First-principles data

Q: What does r²SCAN give for SnCa2O4 (space group Pbam, orthorhombic)?
A: The highest polar longitudinal frequency is 654 cm-1.

Task: estimate the r²SCAN result for VBiBaO5 (space group P-1, triclinic).
Answer: volume 17.3 Å³/atom

Task: estimate the r²SCAN result for CuInZrS3 (space group P21/m).
Answer: highest phonon frequency 345 cm-1, highest longitudinal phonon frequency at gamma 345 cm-1, mean phonon frequency 172 cm-1, Debye temperature of the mean phonon frequency 330 K, widest phonon gap 0 cm-1 and zero point energy 32.0 meV/atom

Task: estimate the r²SCAN result for Zn3Hf3N (space group Fd-3m, cubic).
Answer: highest mode slope 5.4 cm-1/GPa, highest mode Gruneisen parameter 1.42, least Gruneisen parameter of modes from 50 cm-1 1.0 and bulk modulus 150 GPa

Q: What does r²SCAN give for Ni2HfSi2 (space group I4/mmm, tetragonal)?
A: The mean phonon frequency (Hf) is 104 cm-1, the mean phonon frequency (Ni) is 208 cm-1 and the mean phonon frequency (Si) is 363 cm-1.

Task: estimate the r²SCAN result for NiNaIO6 (space group P312, trigonal).
Answer: strongest Raman line 603 cm-1, strongest Raman line percent of area 39, strongest Raman line efficiency 1900 ×10⁻⁹ per cm per sr, total Raman efficiency 4700 ×10⁻⁹ per cm per sr and mean electronic permittivity 4.84

Q: What does r2SCAN and r2SCAN+rVV10 give for NaB(OH)4 (space group P21/c)?
A: The highest polar longitudinal frequency is 3784 cm-1.

Q: What does r2SCAN+rVV10 give for Se2O5 (space group P21/c, monoclinic)?
A: The highest phonon frequency is 1030 cm-1, the highest longitudinal phonon frequency at gamma is 1030 cm-1, the mean phonon frequency is 379 cm-1, the Debye temperature of the mean phonon frequency is 727 K, the widest phonon gap is 137 cm-1 and the zero point energy is 70.4 meV/atom.